crystal & symmetry & method & remark & excess enthalpy over a mechanical mixture of Pm$\bar{3}$n Nb$_{3}$Au and Pm$\bar{3}$n Zr$_{3}$Au [meV per atom] \\
\hline
tetragonal ZrNb$_{5}$Au$_{2}$ & #115 & DFT (LDA) & doubtful: it includes the strain energy of another functional's geometry & 3.915 \\
rhombohedral Zr$_{3}$Nb$_{3}$Au$_{2}$ & #155 & DFT (LDA) & doubtful: it includes the strain energy of another functional's geometry & -20.85 \\